Calculated properties

Compound, Space group, Method, Mean distance from Zn to its 3 nearest neighbours [Å]
triclinic B4 Cu1 Ir4 Pd2 Zn1, P1, PBE, 2.482